First-principles data

We ran TM on HfZrMn4 (F-43m, no. 216) (-1% uniaxial strain along [110]) and found that its density of states within about 0.2 eV of the Fermi energy is 0.916 states/eV per atom, its spin polarization near E_F is 40.38 % and its maximum local spin moment is 1.092 Bohr magnetons.

We ran r2SCAN on Sc2HfO4 (Cmmm, no. 65) and found that its density of states within about 0.2 eV of the Fermi energy is 0.328 states/eV per atom.

We ran LDA on MoV2S6 (R-3, no. 148) (+2.4% uniaxial strain along [11-20], other dimensions held) and found that its density of states within about 0.2 eV of the Fermi energy is 0.594 states/eV per atom, its strain energy E_s is 6.280 meV atom⁻¹ and its stress along the uniaxial loading direction (positive for tension) is 4.684 GPa.

We ran r²SCAN+SOC on Mg4RhCu3 (P4/mmm, no. 123) and found that its density of states within about 0.2 eV of the Fermi energy is 0.407 states/eV per atom.

When Ru2Pt (C2/c) is calculated with r²SCAN+rVV10, the density of states within about 0.2 eV of the Fermi energy is 0.995 states/eV per atom.

When Pt2CuAl (P4/mmm, no. 123) is calculated with HSE06, the density of states within about 0.2 eV of the Fermi energy is 0.162 states/eV per atom and the mean Fermi velocity ⟨v_F⟩ is 8.043 10⁵ m/s.

We ran LDA on VRuIrGa (F-43m, no. 216) (at 3 GPa) and found that its density of states within about 0.2 eV of the Fermi energy is 1.116 states/eV per atom, its mean Fermi velocity ⟨v_F⟩ is 1.734 10⁵ m/s, its spin polarization near E_F is 57.01 % and its maximum local spin moment is 0.673 Bohr magnetons.

We ran HSE06 on Ta2WNbP4 (P-6m2, no. 187) and found that its density of states within about 0.2 eV of the Fermi energy is 0.258 states/eV per atom.